Ni3V2O8 (space group Cmce), Li substituting for V, 1 in 4 / HSE06 hybrid DFT (remark: doubtful: it includes the strain energy of another functional's geometry) / ΔE<sub>sub</sub>: 9.60 eV
(010) monoclinic Ca<sub>4</sub>PBr<sub>5</sub> surface (space group C2/m), 8.3-Å-thick slab / MGGAC / ionization potential (IP): 4.53 eV